| Compound | Theory | Work of separation [J/m²] | Shortest distance across [Å] | Contact potential [eV] |
|---|---|---|---|---|
| cubic V3Sb (110) on L12 ScRh3 (110) | r2SCAN+rVV10 | 6.39 | 2.25 | -0.591 |